Computed values

Calculations on the (100) surface of AuGa in Pnma (15.5 Å film) with r2SCAN meta-GGA yield a density of states within about 0.2 eV of the Fermi level of 0.311 states/eV per atom.